Calculated properties

r2SCAN+rVV10 gives the band of the Si-O stretch of OH bonded to Hf and Si (one mode per cell) at the reacting site after the step O-HfI3* + H2S → O-HfI2(SH)* + HI (earlier: HfI4 binds at O-H and loses I as HI) on OH-terminated α-cristobalite SiO2(101) with 4.9 single Si-OH groups per nm² (slab model with a cell area of 1.6 nm²) (remark: not checked against measurements; the product may have lower forms) an IR intensity per cell with the field normal to the surface of 59 km/mol.